Calculated properties

compound & symmetry & case & method & remark & result \\
\hline
monoclinic ordered Ge$_{1.5}$Si$_{1.5}$N$_4$ & C2, no. 5 & +1.2% uniaxial deformation along [001] & HSE06@PBE & - & computed smallest direct gap 4.823 eV \\
rhombohedral ScGaO$_3$ & R3c, no. 161 & - & PBE & - & formation energy -2.63 eV/atom \\
orthorhombic HgZnSTe & Pmm2, no. 25 & +1.6% biaxial strain parallel to (001) & PET-OMat-S+D3(BJ) (machine-learned potential) & without LO-TO splitting & highest zone-center phonon 236 cm-1 \\
trigonal Co$_7$GeSi & P3m1, no. 156 & - & PBEsol & doubtful: it includes the strain energy of another functional's geometry & formation energy -0.15 eV/atom \\
tetragonal RhIr$_5$Al$_6$ & P4/mmm, no. 123 & - & MACE-MPA-0 (machine-learned potential) & - & volume 13.6 Å³/atom \\
HfGeSi2O8 & P3m1 & - & r2SCAN & - & hole mass (harmonic mean over directions) 1.987 m_e \\
rhombohedral AgCrTe$_2$ & R3m, no. 160 & - & SevenNet-l3i5 (machine-learned potential) & - & volume 26.6 Å³/atom \\
ZrPtS4 & P2/m & +2% uniaxial strain along [001] & PBE+D3(BJ) & - & energy relative to the unstrained cell 2.000 meV/atom; uniaxial stress, positive in tension 1.604 GPa \\